{"compound": "Mo", "system": "(001) film, about 8 Å thick, with Nb for the outermost Mo", "method": "PBEsol", "theoretical energy band gap [eV]": 0.00}
{"compound": "nantokite (copper(I) chloride)", "system": "(110)-oriented surface, 7.5 Å thick", "experimental value": "bulk CuCl (sphalerite, F-43m): band gap 3.4 eV (4.2 K, direct)", "method": "r2SCAN+D3(BJ)", "theoretical energy band gap [eV]": 1.98}
{"compound": "RhPb2", "space_group": "I4/mcm", "system": "(101) surface, 6.7 Å film", "experimental value": "bulk RhPb2 (C16, I4/mcm): band gap 0 eV (a metal, no gap)", "method": "r2SCAN", "theoretical energy band gap [eV]": 0.00}
{"compound": "AlGa3P2As2", "space_group": "No. 6", "method": "GW (G0W0@PBE)", "theoretical energy band gap [eV]": 1.64}